[r²SCAN] RhBO₃ (space group #63): calculated least direct gap = 1.74 eV
[HSE06] BiWSbO₆ (space group #29): calculated least direct gap = 2.86 eV